Calculated properties

Crystal; Space group; System; Functional; Remark; D(E) averaged from about 0.4 eV below to about 0.4 eV above EF [states/eV per atom]
Hf2S3; R-3; neutral S vacancy defect, 30-atom cell; PBEsol; doubtful: it relaxed to a cell whose proportions differ from the given one's by over 8%; 0.392